DFT results

compound  symmetry  case  functional  remark  result
amorphous In-Ga-Zn oxide (In:Ga:Zn = 5:1:6)  -  Ga atom (bonded to 5 O; 3.08 Å from the defect) at interstitial H (charge -1; as H on metal; nearest metals Zn at 1.6 Å, In at 2.0 Å, Zn at 3.0 Å, Ga at 3.1 Å and Zn at 3.2 Å)  LAK on r2SCAN geometries  such values missed their lab check; a learned potential made the glass; usually not the lowest form at this charge; the sign means little, as η is near 1  ⁷¹Ga quadrupole coupling C_Q (eQV_zz/h) -14.2 MHz
PtAl  P213, #198  free-standing [111] NW (diameter 0.59 nm), 16 atoms/cell, cell formula Al8Pt8, 300 K, I ∥ wire axis  PBEsol on rescaled r2SCAN geometries  not checked against measurements; partly reconstructed from the ideal cut  ballistic conductance at E − E_F = -0.2 eV 1.04 G₀; ballistic conductance at E − E_F = -0.1 eV 0.993 G₀; ballistic conductance at E − E_F = +0.1 eV 1.08 G₀; ballistic conductance at E − E_F = +0.2 eV 2.13 G₀